Computed values

compound & symmetry & theory & remark & result & experimental value \\
\hline
Hf4ZrIn & C2/m & r2SCAN meta-GGA & - & resistivity times mean free path along worst axis 16.7 ×10⁻¹⁶ Ω m² & - \\
Rb2KWF6 & Fm-3m & r2SCAN+U & - & mean Bader basin volume (Rb) 28.2 Å³; mean Bader basin volume (K) 17.2 Å³; mean Bader basin volume (W) 13.5 Å³; mean Bader basin volume (F) 16.9 Å³ & - \\
HfTiGaC & No. 164 & r2SCAN meta-GGA & - & states at Fermi level with spin-orbit coupling 0.29 per eV per atom & - \\
PbFeIO6 & No. 149 & r2SCAN meta-GGA & - & formation energy -1.0 eV/atom & - \\
MnGa2Cl4 & No. 55 & r2SCAN+U+rVV10 & - & magnetic moment 0.0 μB/atom & - \\
LaNiIO6 & No. 149 & r2SCAN meta-GGA & - & magnetic moment 0.0 μB/atom & - \\
Pd2CuZn8 & No. 2 & r2SCAN meta-GGA & - & mean Bader charge (Pd) -0.68 e; mean Bader charge (Cu) -0.11 e; mean Bader charge (Zn) 0.18 e & - \\
IrAsP & No. 4 & r2SCAN shifted to the HSE06 gap & - & refractive index at 589 nm (at 30° from c) 4.60; refractive index at 589 nm (along b) 4.82; refractive index at 589 nm (at 52° from a) 4.99 & - \\
NbVW4 & P4/mmm & r2SCAN meta-GGA & - & interband ε2 (3 eV) 21; interband ε2 (5 eV) 23 & - \\
Sc2Cu2P3 & C2/m & r2SCAN meta-GGA & metallic, and in good metals electrons carry most of the heat & bulk over shear modulus 1.74; longitudinal sound speed 6.49 km/s; transverse sound speed 3.70 km/s; mean sound speed 4.12 km/s; Debye temperature 488 K; minimum lattice thermal conductivity 1.2 W/(m K) & - \\
RbPbIO6 & P6322 & r2SCAN meta-GGA & - & electrons per atom (filled shells, I 5p) 1.5; band centre from the valence band top (filled shells, I 5p) -5.51 eV; electrons per atom (filled shells, O 2p) 4.9; band centre from the valence band top (filled shells, O 2p) -1.96 eV & - \\
AgAlP2Se6 & C2 & HSE06 hybrid DFT & - & computed band gap 2.0 eV & AgAlP2Se6 (monoclinic): band gap 2.42 eV \\